First-principles data

Task: estimate the PBEsol result for a (11-20)-oriented surface of Pb3Sn2Se2Te3 in R3m (4.4 Å thick film).
Answer: calculated E_g (direct) 1.076 eV

Task: estimate the PET-OMat-S (machine-learned potential) result for InMnVF6 in P312.
Answer: VRH shear modulus G 13.00 GPa, Hill-averaged Young's modulus 34.11 GPa, elastic stiffness constant C11 68.06 GPa, elastic stiffness constant C12 38.29 GPa, elastic stiffness constant C13 18.65 GPa and elastic stiffness constant C33 27.37 GPa

Task: estimate the TM result for an Ag dopant on an Au site (Ag_Au) (site 2 of 3) in La2Au4Ga3Al in C222 (substitution level 1/12).
Answer: density of states within about 0.4 eV of the Fermi energy 0.502 states/eV per atom

Task: estimate the MACE-MPA-0 (machine-learned potential) result for ZnGeO3 in Ibam (remark: doubtful: it relaxed to a cell whose proportions differ from the given one's by over 8%).
Answer: enthalpy of formation -1.7 eV atom⁻¹

Q: What does MACE-MPA-0 (machine-learned potential) give for a Si dopant on a C site (Si_C) in LaRu2Zn2C in P4/mmm (substitution level 1/4)?
A: The substitution energy is -0.6 eV.

Q: What does PBEsol give for Zr2Co2Au in P4/mbm?
A: The enthalpy of formation is -0.5 eV atom⁻¹.

Task: estimate the TASK result for a (110)-oriented surface of Hf2CrIn in P4/mmm (6.9 Å thick film) (remark: doubtful).
Answer: magnetic moment per atom 0.5 μB/atom

Q: What does PBEsol give for Nb2Ge in I4/mcm?
A: The density of states within about 0.4 eV of the Fermi energy is 0.715 states/eV per atom.

Task: estimate the PBEsol result for a neutral Ra vacancy in RaSr2F6 in I4/mmm (36-atom cell).
Answer: M_tot per cell 2 Bohr magnetons and largest atomic spin magnetic moment 0.160 Bohr magnetons

Q: What does PBEsol give for TiIr2 in Cmmm?
A: The minimum optical phonon frequency ω_min at the Γ point (imaginary modes negative) is 92.71 cm-1.

Q: What does PBEsol give for a (10-11)-oriented surface of Ce2N2Se in P-3m1 (12.1 Å thick film)?
A: The surface energy γ is 1.3 J/m².

Q: What does HSE06+D3(BJ) give for a 2D slab of CaSn2S5 in Pmmn (3 monolayers)?
A: The electron affinity χ is 4.7 eV.

Q: What does PBEsol give for MnNbO4 in I-4m2?
A: The density of states within about 0.2 eV of the Fermi energy is 0.228 states/eV per atom, the spin polarization ratio near the Fermi energy is 74.00 %, the VRH shear modulus G is 51.26 GPa, the Hill-averaged Young's modulus is 138.8 GPa, the elastic stiffness constant C11 is 332.7 GPa and the elastic stiffness constant C12 is 107.0 GPa.

Q: What does AM05 give for NaBaHgSb in F-43m?
A: The calculated largest spacing between adjacent energy levels near the Fermi level is 0.879 eV and the calculated HOMO-LUMO energy gap ΔE_HL is 0.879 eV.

Task: estimate the r2SCAN result for the (10-10) surface of Sn2NiF6 in P-3 (20.3 Å film).
Answer: electron affinity χ 3.8 eV

Task: estimate the HSE06 result for a (100)-oriented surface of Ta8Ru in I4/mmm (9.7 Å thick film).
Answer: calculated band-gap energy 0.0 eV